Computed values

DFT (LDA) predicts that tetragonal TaNiAl2 (100) (I-4m2, no. 119) (9.4 Å film) has a calculated band gap of 0.00 eV.
DFT (LDA) predicts that C1b NiMnSb (110) (6.2 Å film) (remark: doubtful: it includes the strain energy of another functional's geometry) has a surface energy of 1.74 J/m2.
DFT-PBE predicts that a sheet of HfZrSn2N4Cl4 has an energy of formation of -0.98 eV/atom.
DFT-PBEsol gives a V_O (q = 0) center (site 2 of 2) in trigonal BaSr2Ti3O9 (P-3m1, no. 164) (30-atom cell) a mean outward shift of the defect site's first shell of neighbours of 0.165 Å and a largest shift of a host atom of 0.167 Å.
DFT-PBEsol predicts that monoclinic ordered GaAs0.75Sb0.25 (010) (Cm, no. 8) (6.1 Å film) has a calculated band gap of 0.66 eV. Experiment gives GaAs0.75Sb0.25 (alloy, F-43m) a band gap of 1.08 eV (film, 300 K, photoemission).
r2SCAN+D3(BJ) predicts that α-Al2O3 (10-11) (R-3c, no. 167) (7.9 Å film) has an ionization energy of 7.64 eV.
DFT (r2SCAN) predicts that δ′-NbN has a density of states within about 0.4 eV of the Fermi level of 0.192 states/eV per atom.
vdW-DF-C09 predicts that the (100) surface of BaFe2P2O8 (P-1) (4.0 Å film) has an ionization energy of 4.82 eV.
DFT-PBEsol gives monoclinic Ti3CrCN3 (Cm, no. 8) an energy of formation of -1.37 eV/atom.
HSE03 gives monoclinic As2Se3 (C2/m, no. 12) a calculated band gap of 0.81 eV. In experiments on As2Se3 (amorphous), the optical gap is 1.76 eV (300 K, liquid quenched).
DFT (r2SCAN) predicts that Mo substituting for Nb in AlNbO4 (Cmmm) (under +2% of biaxial strain in the (001) plane ({001} on the underlying tetragonal axes), 1 in 4) has a net spin moment of the cell of 1 μB and a largest spin moment on one atom of 0.703 μB.
r2SCAN+D3(BJ) gives a V_P (q = 0) center (site 2 of 2) in monoclinic In5P2AsSb2 (Cm, no. 8) (30-atom cell, from the pure elements) (remark: doubtful: it includes the strain energy of another functional's geometry) a defect formation energy of 2.75 eV.
DFT (LDA) predicts that a V_Hf (q = 0) center in orthorhombic SnHfO4 (Cmmm, no. 65) (24-atom cell) has a net spin moment of the cell of 3.923 μB and a largest spin moment on one atom of 0.431 μB.
DFT-PBE predicts that tetragonal Nd2SbO2 (I4/mmm, no. 139) has a density of states within about 0.2 eV of the Fermi level of 1.864 states/eV per atom, a spin polarisation near the Fermi level of 91.25 % and a largest spin moment on one atom of 2.898 μB.
SevenNet-l3i5 (machine-learned potential) gives a C_i (q = 0) center in monoclinic Ge3C (P2/m, no. 10) (32-atom cell, Ge-rich) a defect formation energy of -0.60 eV.
PW91 gives monoclinic Co2Ag2Al3 (Cm, no. 8) (remark: doubtful: it includes the strain energy of another functional's geometry) an energy of formation of -0.13 eV/atom.
DFT-PBEsol predicts that HfMoWTiO8 (Pmmm) has a calculated band gap of 0.00 eV.
DFT-PBEsol gives the (10-10) surface of Co3Cu3Al2 (R-3m) (3.5 Å film) a net moment of 0.33 μB/atom.
optB88-vdW predicts that an ultrathin sheet of ordered W0.5Mo0.5Te2 has a work function of 4.66 eV.
r2SCAN+rVV10 predicts that trigonal HfSnS4 (P-3m1, no. 164) has a calculated widest gap near the Fermi level of 1.206 eV and a calculated gap between filled and empty levels of 1.206 eV.
r2SCAN+rVV10 gives orthorhombic RuCoNiGe6 (110) (Imm2, no. 44) (6.6 Å film) (remark: doubtful) a density of states within about 0.2 eV of the Fermi level of 0.405 states/eV per atom.
MACE-MPA-0 (machine-learned potential) predicts that a Mo_Fe center in alpha-Fe (1 in 32) has a substitution energy of 0.16 eV.
DFT-PBE predicts that cubic Si (001) (Ia-3, no. 206) (10.0 Å film, hydrogen-capped) has a calculated band gap of 0.41 eV. Experiment gives bulk Si (BC8, Ia-3) a band gap of 0.03 eV (direct).
DFT-PBEsol predicts that monoclinic Au3Ag4In5 (Cm, no. 8) has a volume of 19.7 Å³/atom.
DFT-PBEsol predicts that the (110) surface of PtNi3Al4 (P4/mmm) (6.1 Å film) has a density of states within about 0.2 eV of the Fermi level of 0.465 states/eV per atom.
WC predicts that a Ge_P center in rhombohedral ordered AlP0.2As0.8 (R3m, no. 160) (1 in 4) (remark: doubtful: it includes the strain energy of another functional's geometry) has a substitution energy of 2.13 eV.
DFT-PBEsol gives the (100) surface of W2Ga5 (P4/mbm) (9.1 Å film) a mean distance to the nearest neighbour of 2.595 Å, a distance between the film's outermost nuclei of 8.421 Å and a shortest distance between two atoms of 2.492 Å.
r2SCAN+SOC gives tetragonal RuPdZnPb (110) (P4mm, no. 99) (9.1 Å film) (remark: doubtful: it includes the strain energy of another functional's geometry) a surface energy of 0.83 J/m2.
DFT (LDA) gives HfS3 (P21/m) (under +1.5% of biaxial strain in the (001) plane) a calculated widest gap near the Fermi level of 1.023 eV and a calculated gap between filled and empty levels of 1.023 eV. Experiment gives unstrained HfS3 (ZrSe3 type, P21/m) an optical gap of 2.8 eV (optical absorption).
TPSS predicts that an ultrathin sheet of AlN has an ionization energy of 5.33 eV.
r2SCAN+D3(BJ)-ATM predicts that a V_Cd (q = 0) center (site 2 of 3) in orthorhombic MgCd3HgTe5 (Imm2, no. 44) (30-atom cell, from the pure elements) (remark: doubtful: it includes the strain energy of another functional's geometry) has a defect formation energy of 3.34 eV.
MACE-MPA-0 (machine-learned potential) predicts that hexagonal RbC8 (P6/mmm, no. 191) has a lowest optical phonon at the zone centre (negative if imaginary) of -114.7 cm⁻¹.